Simulation summary

Compound; Space group; Functional; Result
aluminum vanadium oxide AlVO₄; C222₁; r2SCAN shifted to the HSE06 gap; "direct absorption onset at α = 1 μm⁻¹ 5.11 eV; computed absorption onset relative to the band gap 0.16 eV; direct absorption onset at α = 10 μm⁻¹ 5.16 eV; direct optical absorption coefficient α at λ = 589 nm 0.00 per μm; maximum theoretical PV efficiency for a 0.5-micrometer-thick absorber (direct absorption only) 0.0 %"
lutetium yttrium chromium oxide LuYCr₂O₈; F222; r2SCAN+U shifted to the HSE06 gap; "computed absorption onset relative to the band gap 0.40 eV; direct absorption onset at α = 10 μm⁻¹ 2.32 eV; direct optical absorption coefficient α at λ = 589 nm 0.00 per μm; maximum theoretical PV efficiency for a 0.5-micrometer-thick absorber (direct absorption only) 9.4 %"